First-principles data

Task: estimate the DFT-PBEsol result for InAl4As4Sb (I-4m2) (+2.4% biaxial strain in the (001) plane).
Answer: mh* (harmonic average over directions) 0.176 m_0, E(ε) − E(0) 7.898 meV/atom and average in-plane stress (σxx + σyy)/2 (tensile > 0) 2.057 GPa

Task: estimate the DFT (LDA) result for GaCo3Mg2 (R-3m).
Answer: cell volume per atom 13.0 Å^3/atom